Calculated properties

hybrid DFT (HSE06) gives VNi₅ (space group Cmmm, no. 65) an energy of formation of 0.00 eV per atom.
hybrid DFT (HSE06) gives Rh₇Ga (space group Fm3̄m, no. 225) (ε_[001] = +2.4%, uniaxial) a volume of 13.6 Å³ per atom.
hybrid DFT (HSE06) gives In₂Ga₂PAs₃ (space group P3m1, no. 156) (under 2 GPa pressure) (remark: without LO-TO splitting) a top optical phonon of 344 cm⁻¹.
DFT (r2SCAN) gives Rb₄TlF₅ (space group I4, no. 79) a static permittivity of 10.4.
DFT (r2SCAN) gives AgNiZn2 (space group P4/mmm) a volume of 13.5 Å³ per atom.
DFT (LDA) gives YScO₄ (space group Cm, no. 8) a volume of 11.2 Å³ per atom.
DFT (PBEsol) predicts that TiNbSi (space group I4mm, no. 107) has a bulk modulus of 169 GPa.
DFT (r2SCAN) gives PtGaSi (space group F4̄3m, no. 216) an energy of formation of -0.54 eV per atom.
BLYP predicts that PdGe (space group P4/nmm) has an energy of formation of -0.26 eV per atom.
SCAN gives Cs2Rb2CdP2 (space group R-3m) a hole mass (harmonic mean over directions) of 1.387 m_e.
SevenNet-l3i5 (machine-learned potential) predicts that Ca₂Ir₃As (space group R3̄m, no. 166) has an elastic constant C44 of 25.37 GPa, a Poisson's ratio (Hill average) of 0.334, a longitudinal speed of sound in a polycrystal of 3.905 km/s, a transverse speed of sound in a polycrystal of 1.950 km/s and an elastic Debye temperature of 247.3 K.
hybrid DFT (HSE06) gives GaB₃Sb₂As₂ (space group Cm, no. 8) (ε_[010] = -1%, uniaxial) a calculated band gap of 0.25 eV.